{"formula": "monoclinic Co2V2Se3S3", "sg": "Pm, no. 6", "case": "1:1 superlattice", "xc": "DFT (PBEsol)", "ΔE_f [eV per atom]": -0.7}
{"formula": "Ni2Al3", "sg": "I4/mmm", "xc": "r2SCAN meta-GGA", "ΔE_f [eV per atom]": -0.5, "experimental value": "Ni2Al3 (P-3m1): formation enthalpy -67.5 kcal/mol (298 K)"}
{"formula": "tetragonal UPS", "sg": "P4/nmm, no. 129", "xc": "HSE06 hybrid DFT", "remark": "doubtful: it includes the strain energy of another functional's geometry", "ΔE_f [eV per atom]": -1.5}
{"formula": "rhombohedral MgSc2O", "sg": "R-3m, no. 166", "xc": "RPA@r2SCAN", "ΔE_f [eV per atom]": -1.5}
{"formula": "orthorhombic ZrTa3AlSn", "sg": "Amm2, no. 38", "case": "2:2 superlattice", "xc": "SevenNet-0 (machine-learned potential)", "ΔE_f [eV per atom]": 0.0}
{"formula": "monoclinic YTi2Co", "sg": "P21/m, no. 11", "xc": "r2SCAN meta-GGA", "ΔE_f [eV per atom]": -0.1}
{"formula": "orthorhombic Ti2AgAu", "sg": "Pmm2, no. 25", "case": "1:1 superlattice", "xc": "HSE06 hybrid DFT", "ΔE_f [eV per atom]": -0.2}
{"formula": "HfNbMn2", "sg": "P4/mmm", "xc": "PET-OMat-S (machine-learned potential)", "ΔE_f [eV per atom]": -0.2}
{"formula": "tetragonal HgIn2S4", "sg": "I-4, no. 82", "xc": "LAK", "remark": "doubtful: it includes the strain energy of another functional's geometry", "ΔE_f [eV per atom]": -0.6}
{"formula": "Fe3CoIn4", "sg": "P4/mmm", "xc": "SevenNet-l3i5 (machine-learned potential)", "ΔE_f [eV per atom]": 0.3}
{"formula": "hexagonal ordered Zr0.5Ti0.5Te", "sg": "P-6m2, no. 187", "case": "4:4 superlattice", "xc": "DFT (PBEsol)", "ΔE_f [eV per atom]": -0.8}
{"formula": "orthorhombic TaMnFe", "sg": "Imma, no. 74", "xc": "PET-OMat-S (machine-learned potential)", "ΔE_f [eV per atom]": -0.2}
{"formula": "orthorhombic FeNiCo6Al4", "sg": "Pmmm, no. 47", "case": "1:1 superlattice", "xc": "PET-OMat-S (machine-learned potential)", "ΔE_f [eV per atom]": -0.4}
{"formula": "orthorhombic SrMg2Au", "sg": "Cmcm, no. 63", "xc": "LAK", "remark": "doubtful: it includes the strain energy of another functional's geometry", "ΔE_f [eV per atom]": -0.5}
{"formula": "trigonal BaGaSb", "sg": "P3m1, no. 156", "xc": "WC", "remark": "doubtful: it includes the strain energy of another functional's geometry", "ΔE_f [eV per atom]": -0.7}
{"formula": "NbWIr6", "sg": "P-6m2", "case": "1 + 1 superlattice", "xc": "HSE06 hybrid DFT", "remark": "doubtful: it includes the strain energy of another functional's geometry", "ΔE_f [eV per atom]": -0.6}
{"formula": "SrH2S2", "case": "ultrathin sheet", "xc": "PET-OMAD-S+D3(BJ) (machine-learned potential)", "ΔE_f [eV per atom]": -0.9}
{"formula": "hexagonal Mg2LaSmCu4", "sg": "P-6m2, no. 187", "case": "1:1 superlattice", "xc": "r2SCAN meta-GGA", "remark": "doubtful: it includes the strain energy of another functional's geometry", "ΔE_f [eV per atom]": -0.1}
{"formula": "rhombohedral HfTiC", "sg": "R3m, no. 160", "case": "1:1 superlattice", "xc": "DFT (PBEsol)", "ΔE_f [eV per atom]": -0.7}
{"formula": "BaAuSi", "sg": "P-6m2", "xc": "MS-PBEl", "remark": "doubtful: it includes the strain energy of another functional's geometry", "ΔE_f [eV per atom]": -0.6}
{"formula": "hexagonal U2CuAuSn2", "sg": "P-6m2, no. 187", "case": "1:1 superlattice", "xc": "rVV10", "remark": "doubtful: it includes the strain energy of another functional's geometry", "ΔE_f [eV per atom]": -0.1}
{"formula": "D022 VPd3", "sg": "I4/mmm", "xc": "r2SCAN meta-GGA", "ΔE_f [eV per atom]": -0.3}
{"formula": "orthorhombic Ti3Nb", "sg": "Pmmn, no. 59", "xc": "PET-OMAD-S (machine-learned potential)", "ΔE_f [eV per atom]": 0.1}
{"formula": "tetragonal Cs3Ag2I", "sg": "P4/mmm, no. 123", "xc": "DFT (PBEsol)", "ΔE_f [eV per atom]": -0.4}